Computed values

barium molybdenum oxide (BaMo₂O₆) (R3m)
functional: r2SCAN meta-GGA
net magnetic moment: 0.22 μB per atom

CuAl₂PN₄ (I4̄2m)
functional: r2SCAN meta-GGA
net magnetic moment: 0.00 μB per atom

Tl₁₀Se₄S (P4/n)
functional: HSE06+D3
net magnetic moment: 0.00 μB per atom

Na₂MnP₅O₁₅ (P2₁/m)
functional: r2SCAN+U
net magnetic moment: 0.00 μB per atom